Computed values

* LaScSe2 (R3m), on the lattice of YScSe2: DFT (PBEsol) resistivity at 300 K 24.8 μΩ cm